Relaxed structures from a DFT study of gaseous CoCp(CO)(CNMe); name: carbonyl(cyclopentadienyl)(methyl isocyanide)cobalt

They can include metastable forms and fragments. An ion may have rearranged or come apart. Learned potentials proposed many of the starting structures.

The neutral form of CoCp(CO)(CNMe) (8 C, 1 Co, 8 H, 1 N and 1 O atoms, singlet), relaxed in ωB97X-D3(BJ):
19
pbc="F F F"
Co -0.273 -0.452 -0.533
C 0.308 -2.468 -0.332
C 0.726 -1.745 0.802
C -0.448 -1.165 1.408
C -1.594 -1.575 0.678
C -1.122 -2.329 -0.436
H 0.948 -3.009 -1.029
H 1.75 -1.623 1.153
H -0.452 -0.54 2.302
H -2.629 -1.317 0.893
H -1.742 -2.769 -1.217
C -0.565 -0.067 -2.2
O -0.762 0.179 -3.306
C 0.3 1.208 -0.159
N 0.673 2.281 0.104
C 1.13 3.588 0.409
H 0.994 4.241 -0.465
H 2.198 3.562 0.673
H 0.56 3.999 1.255

The cation of CoCp(CO)(CNMe) (8 C, 1 Co, 8 H, 1 N and 1 O atoms, charge +1, doublet), relaxed in ωB97X-D3(BJ):
19
pbc="F F F"
Co -0.209 -0.477 -0.653
C 0.583 -2.382 -0.188
C 0.638 -1.505 0.926
C -0.722 -1.162 1.306
C -1.586 -1.75 0.381
C -0.773 -2.47 -0.589
H 1.436 -2.82 -0.707
H 1.54 -1.203 1.458
H -1.006 -0.521 2.14
H -2.672 -1.662 0.36
H -1.156 -3.047 -1.432
C -1.318 0.01 -2.041
O -2.04 0.278 -2.865
C 0.467 1.239 -0.21
N 0.879 2.272 0.084
C 1.39 3.56 0.441
H 1.572 4.136 -0.475
H 2.327 3.43 0.998
H 0.648 4.074 1.067

The anion of CoCp(CO)(CNMe) (8 C, 1 Co, 8 H, 1 N and 1 O atoms, charge -1, doublet), relaxed in ωB97X-D3(BJ):
19
pbc="F F F"
Co 0.298 -0.251 -0.632
C 0.146 -1.724 1.159
C 0.492 -2.531 0.038
C -0.561 -2.435 -0.911
C -1.578 -1.6 -0.359
C -1.152 -1.181 0.929
H 0.752 -1.579 2.056
H 1.434 -3.065 -0.1
H -0.587 -2.913 -1.893
H -2.514 -1.324 -0.846
H -1.692 -0.505 1.594
C 1.74 -0.109 -1.701
O 2.65 0.09 -2.395
C -0.16 1.522 -0.467
N -0.412 2.707 -0.283
C 0.174 3.547 0.749
H 0.899 2.993 1.374
H -0.619 3.951 1.402
H 0.69 4.406 0.287
